First-principles data

Formula; Space group; Theory; Distance to the convex hull [meV per atom]; Cohesive energy (E_coh) [eV atom⁻¹]; Density [g/cm^3]
LaGaF; R-3m; DFT (r2SCAN); 40; 4.94; 6.13